When trigonal ScLaCN2O2 (P3m1) is calculated with r2SCAN, the formation energy per atom is -2.26 eV/atom. When orthorhombic MgGeAsP (I212121) is calculated with HSE06 (remark: doubtful: it includes the strain energy of another functional's geometry), the ΔE_mix vs. I-42d MgGeP2 and I-42d MgGeAs2 is 5.004 meV/atom.